Calculated properties

Compound & Symmetry & Functional & Formation energy [eV per atom] \\
\hline
La$_2$GaTe & Cmcm, no. 63 & PET-MAD-S 1.6 (machine-learned potential) & -1.26 \\
Cd$_2$Zn$_2$SeTe$_3$ & P$\bar{4}$m2, no. 115 & r2SCAN & -0.59 \\
Pb$_7$S$_2$SeTe$_4$ & R3m, no. 160 & r2SCAN & -0.56 \\
MoCu$_3$ & P6$_3$/mmc, no. 194 & MACE-MPA-0 (machine-learned potential) & 0.34 \\